First-principles data

Ge(100)-(2×1) passivated with one H per dimer atom, in which 3.1 H/nm² have been swapped for Cl, 1.28 nm² cell / r2SCAN+rVV10 (remark: from a provisional projection) / mean ICOHP of the intact back bonds to Ge before the modification (surface Ge bonded to 1 Cl of the added atoms) -5.08 eV / mean ICOHP of the intact back bonds to Ge after the modification (surface Ge bonded to 1 Cl of the added atoms) -5.04 eV